{"formula": "orthorhombic ZnRuGa", "sg": "#47", "xc": "HSE06", "cell volume per atom [A^3/atom]": 17}
{"formula": "trigonal SnGe5", "sg": "#156", "case": "at 3 GPa", "xc": "HSE06", "cell volume per atom [A^3/atom]": 24}
{"formula": "ZrSe", "sg": "Cmcm", "xc": "r2SCAN", "cell volume per atom [A^3/atom]": 20}
{"formula": "monoclinic Hf3TeSe2H3I3", "sg": "#8", "xc": "SevenNet-l3i5+D3(BJ) (machine-learned potential)", "cell volume per atom [A^3/atom]": 20}
{"formula": "tetragonal ordered Mg0.5Zn0.5O", "sg": "#129", "case": "+3% uniaxial strain along [100]", "xc": "PBEsol", "cell volume per atom [A^3/atom]": 10}
{"formula": "orthorhombic Zn2Hf2BiSb", "sg": "#74", "xc": "HISS", "cell volume per atom [A^3/atom]": 22}
{"formula": "trigonal ZnWF6", "sg": "#149", "xc": "MACE-MPA-0 (machine-learned potential)", "cell volume per atom [A^3/atom]": 14}
{"formula": "hexagonal Mg5Li", "sg": "#189", "xc": "r2SCAN", "cell volume per atom [A^3/atom]": 22}
{"formula": "orthorhombic Zn2AsN3", "sg": "#36", "xc": "LDA", "cell volume per atom [A^3/atom]": 11}
{"formula": "orthorhombic Ag2HgSnS2Se2", "sg": "#42", "case": "-2.4% biaxial strain in the (001) plane", "xc": "r2SCAN", "cell volume per atom [A^3/atom]": 26}
{"formula": "triclinic HHgCl3", "sg": "#2", "xc": "HSE06+D3", "cell volume per atom [A^3/atom]": 27}
{"formula": "tetragonal RbNa2H2F", "sg": "#139", "xc": "SevenNet-l3i5 (machine-learned potential)", "cell volume per atom [A^3/atom]": 18}
{"formula": "rhombohedral Y2TeH4", "sg": "#166", "xc": "PBEsol", "cell volume per atom [A^3/atom]": 13}
{"formula": "trigonal Al3NP2", "sg": "#156", "case": "-1% biaxial strain in the (0001) plane", "xc": "HSE06", "cell volume per atom [A^3/atom]": 17}
{"formula": "Sr2SbSnBi", "sg": "P21/m", "xc": "r2SCAN", "cell volume per atom [A^3/atom]": 38}
{"formula": "monoclinic ordered Sc0.25Ga0.25Al0.5N", "sg": "#6", "xc": "r2SCAN", "cell volume per atom [A^3/atom]": 12}